DFT results

With optB88-vdW//r2SCAN+rVV10, we obtain for the reaction MoF6 → MoF5* + F* at a full inhibitor layer of butylphosphonic acid (bound by BuPO3H2 + OH* → PC4H10O3* + H2O; 3.4 per nm²) on non-crystalline SiO2 with 4.1 surface OH groups per square nanometer (in-plane cell area 1.45 nm²) (remark: not checked against measurements; an unconfirmed saddle; one patch of a glass that a learned potential made; the slab has a lower form) a transition-state energy referenced to the reactants at infinite separation of 0.83 eV and an E_a from the adsorbed state of 1.75 eV.